First-principles data

r2SCAN predicts that the (110) surface plane of cubic Co2ZrAl (Fm-3m) has a vacuum work function of 4.1 eV.
PBEsol predicts that the (02-21) surface plane of trigonal Ni2GaAl2 (P-3m1) (no spin) has a vacuum work function of 4.3 eV.
r2SCAN gives the (112) surface of ZrMoSi (Pnma) a vacuum work function of 4.2 eV.
r2SCAN gives the (40-1) surface plane of monoclinic La3HgO2 (C2/m) a vacuum work function of 2.9 eV.